DFT results

When the reaction Ru(EtCp)* → Ru* + (EtCp)* on Ru(0001) is calculated with r2SCAN+rVV10//rev-vdW-DF2 (remark: this method puts whole depositions too far uphill), the reaction energy with each species adsorbed separately is -0.04 eV.